{"compound": "wurtzite AlN", "space_group": "P63mc", "system": "Ir on Al's site, charge 0, spin 1, about C3v symmetry, nucleus: Al with 4 N at 1.85 to 1.89 Å, 3.16 Å from the atom with the most spin, mean of 6 alike", "method": "DD-PBE0 on HSE06 geometries", "remark": "the isotropic part lacks core polarization", "isotropic ²⁷Al hyperfine coupling a [MHz]": 6.80, "axial ²⁷Al hyperfine coupling b (A∥ = a + 2b) [MHz]": 0.66}